DFT results

CoSi (cobalt monosilicide) in P213, No. 198, I_i diffusion, resting state I_Si plus kicked-out Si, rate-limiting saddle of three-dimensional migration, CN = 4 Co + 2 Si, off-lattice host Co and Si by r2SCAN meta-GGA => d_min(I-Co) 2.16 Å, d_min(I-Si) 2.30 Å, distance from I to the nearest ideal Si lattice site (vacant) 1.16 Å, distance from I to the nearest Co vacancy 1.3 Å